Zr2GeSb [R-3m]
functional: r²SCAN
colour CIELAB (L*): 75
colour CIELAB (a*): 1
colour CIELAB (b*): 3
colour CIELAB (C*): 3

Sc7Sb (scandium antimonide) [Fm-3m]
functional: r²SCAN
colour CIELAB (L*): 78
colour CIELAB (a*): 2
colour CIELAB (b*): 2
colour CIELAB (C*): 3